Simulation summary

Hf$_{0.5}$Zr$_{0.5}$O$_2$ in the tetragonal P42/nmc phase with 3.12% aluminum and 3.12% phosphorus substitution on the cation sublattice, 0 GPa, Hf$_{15}$Zr$_{15}$AlPO$_{64}$ quasirandom supercell, single configuration
functional: HSE
remark: not checked against measurements; the tetragonal cell is distorted, and is tetragonal only on average
shortest axis of the pseudocubic unit cell: 5.059 angstrom
median of the three pseudocubic lattice parameters: 5.061 angstrom
largest pseudocubic lattice parameter: 5.198 angstrom

Ti-substituted Hf$_{0.75}$Zr$_{0.25}$O$_2$ (monoclinic, P21/c) with a Ti cation fraction of 3.12%, 0 GPa, Hf$_{23}$Zr$_8$TiO$_{64}$ quasirandom supercell, single configuration
functional: r²SCAN
remark: not checked against measurements
shortest axis of the pseudocubic unit cell: 5.115 angstrom
median of the three pseudocubic lattice parameters: 5.183 angstrom
largest pseudocubic lattice parameter: 5.299 angstrom

antipolar Pbca phase of HfO$_2$ with Y and Mo substituted on 6.25% and 3.12% of the cation sites, respectively, 0 GPa, Hf$_{29}$Y$_2$MoO$_{64}$ quasirandom supercell, single configuration
functional: DFT-LDA
remark: not checked against measurements
shortest axis of the pseudocubic unit cell: 4.963 angstrom
median of the three pseudocubic lattice parameters: 5.014 angstrom
largest pseudocubic lattice parameter: 5.185 angstrom

polar orthorhombic (Pca21) Hf0.5Zr0.5O2 with Y on 6.25% of the cation sites and Ta on 6.25% of the cation sites, clamped to the polar phase's (001) plane at +2% biaxial strain, in its own lowest orientation, one quasi-random Hf14Zr14Y2Ta2O64 cell
functional: DFT-LDA
remark: not checked against measurements
shortest axis of the pseudocubic unit cell: 4.939 angstrom
median of the three pseudocubic lattice parameters: 5.107 angstrom
largest pseudocubic lattice parameter: 5.306 angstrom

antipolar ZrO$_2$, orthorhombic, SG 61 (Pbca), lattice-matched to the polar phase's (011) plane under 0% biaxial strain, in its own preferred orientation by energy
functional: r²SCAN
remark: not checked against measurements
shortest axis of the pseudocubic unit cell: 5.044 angstrom
median of the three pseudocubic lattice parameters: 5.099 angstrom
largest pseudocubic lattice parameter: 5.286 angstrom

Hf$_{0.5}$Zr$_{0.5}$O$_2$ in the tetragonal P42/nmc phase with 12.5% scandium and 6.25% tungsten substitution on the cation sublattice, 0 GPa, Hf$_{13}$Zr$_{13}$Sc$_4$W$_2$O$_{64}$ quasirandom supercell, single configuration
functional: GGA-PBEsol
remark: not checked against measurements; the tetragonal cell is distorted, and is tetragonal only on average
shortest axis of the pseudocubic unit cell: 5.051 angstrom
median of the three pseudocubic lattice parameters: 5.068 angstrom
largest pseudocubic lattice parameter: 5.223 angstrom

antipolar Pbca phase of Hf$_{0.5}$Zr$_{0.5}$O$_2$ with Si and Ce substituted on 3.12% and 3.12% of the cation sites, respectively, 0 GPa, Hf$_{15}$Zr$_{15}$SiCeO$_{64}$ quasirandom supercell, single configuration
functional: GGA-PBEsol
remark: not checked against measurements
shortest axis of the pseudocubic unit cell: 5.010 angstrom
median of the three pseudocubic lattice parameters: 5.070 angstrom
largest pseudocubic lattice parameter: 5.226 angstrom

N-doped Pca2₁ ZrO$_2$ with N substituting on 3.12% of the anion sublattice and compensating O vacancies on 1.56% of O sites, coherent with the polar phase's (111) plane at +2% biaxial strain, in its own energetically preferred orientation, Zr$_{32}$O$_{61}$N$_2$ simulation cell
functional: r²SCAN+rVV10
remark: not checked against measurements
shortest axis of the pseudocubic unit cell: 5.110 angstrom
median of the three pseudocubic lattice parameters: 5.126 angstrom
largest pseudocubic lattice parameter: 5.311 angstrom

non-polar orthorhombic (Pbcn) HfO2 with La on 12.5% of the cation sites and compensating vacancies on 3.12% of the O sites, with the dopants filling adjacent cation planes in turn, normal to the polar phase's b axis, stress-free, Hf28La4O62 cell
functional: r²SCAN
remark: not checked against measurements
shortest axis of the pseudocubic unit cell: 5.068 angstrom
median of the three pseudocubic lattice parameters: 5.205 angstrom
largest pseudocubic lattice parameter: 5.638 angstrom

monoclinic (P21/c) Hf0.25Zr0.75O2 with Si on 3.12% of the cation sites, stress-free, one quasi-random Zr24Hf7SiO64 cell
functional: HSE
remark: not checked against measurements
shortest axis of the pseudocubic unit cell: 5.158 angstrom
median of the three pseudocubic lattice parameters: 5.164 angstrom
largest pseudocubic lattice parameter: 5.338 angstrom

Hf$_{0.25}$Zr$_{0.75}$O$_2$ in the tetragonal P42/nmc structure with Sc replacing 12.5% of the cations, charge-balanced by vacancies on 3.12% of the O sites, 0 GPa, Zr$_{21}$Hf$_7$Sc$_4$O$_{62}$ quasirandom supercell, single configuration
functional: HSE
remark: not checked against measurements
shortest axis of the pseudocubic unit cell: 5.067 angstrom
median of the three pseudocubic lattice parameters: 5.069 angstrom
largest pseudocubic lattice parameter: 5.137 angstrom

polar orthorhombic (Pca21) HfO$_2$ with Gd on 6.25% of the cation sites and compensating vacancies on 1.56% of the O sites, polar-phase (111) in-plane lattice, ε$_∥$ = +1%, this phase in its lowest-energy epitaxial orientation, single quasirandom Hf$_{30}$Gd$_2$O$_{63}$ supercell
functional: r²SCAN
remark: not checked against measurements
shortest axis of the pseudocubic unit cell: 5.072 angstrom
median of the three pseudocubic lattice parameters: 5.111 angstrom
largest pseudocubic lattice parameter: 5.286 angstrom

polar orthorhombic (Pca21) HfO2 with Ba on 6.25% of the cation sites and compensating vacancies on 3.12% of the O sites, clamped to the polar phase's (111) plane at -2% biaxial strain, in its own lowest orientation, one quasi-random Hf30Ba2O62 cell
functional: r²SCAN+rVV10
remark: not checked against measurements
shortest axis of the pseudocubic unit cell: 4.972 angstrom
median of the three pseudocubic lattice parameters: 5.066 angstrom
largest pseudocubic lattice parameter: 5.239 angstrom

antipolar Pbca polymorph of ZrO$_2$ containing 3.12% scandium in its cation sublattice and 1.56% chlorine in its anion sublattice, 0 GPa, Zr$_{31}$ScO$_{63}$Cl quasirandom supercell, single configuration
functional: GGA-PBEsol
remark: not checked against measurements
shortest axis of the pseudocubic unit cell: 5.034 angstrom
median of the three pseudocubic lattice parameters: 5.082 angstrom
largest pseudocubic lattice parameter: 5.260 angstrom

monoclinic P21/c Hf$_{0.5}$Zr$_{0.5}$O$_2$ co-doped with Ba (6.25%) and W (6.25%) on the cation sublattice, 0 GPa, Hf$_{14}$Zr$_{14}$Ba$_2$W$_2$O$_{64}$ quasirandom supercell, single configuration
functional: HSE
remark: not checked against measurements
shortest axis of the pseudocubic unit cell: 5.155 angstrom
median of the three pseudocubic lattice parameters: 5.216 angstrom
largest pseudocubic lattice parameter: 5.448 angstrom

antipolar Pbca phase of HfO$_2$ with Ag substituted on 6.25% of the cation sites and 4.69% of the O sites vacant for charge compensation, 0 GPa, Hf$_{30}$Ag$_2$O$_{61}$ quasirandom supercell, single configuration
functional: r²SCAN+rVV10
remark: not checked against measurements
shortest axis of the pseudocubic unit cell: 4.981 angstrom
median of the three pseudocubic lattice parameters: 5.094 angstrom
largest pseudocubic lattice parameter: 5.218 angstrom